Simulation summary

## H_i in a melt-quenched a-InGaZnO4 model, dT/dt = -270 K/ps during the quench, sample mean
HSE06 (relaxed in HSE06) + transition-state theory with r2SCAN prefactors results
remark: a learned potential made the glass; the activation energy is too high, to judge by measurements
log10 D (cm²/s) at 100 °C, q = +1: -19.1
log10 D (cm²/s) at 200 °C, q = +1: -15.4
log10 D (cm²/s) at 300 °C, q = +1: -12.9
log10 D (cm²/s) at 400 °C, q = +1: -11.2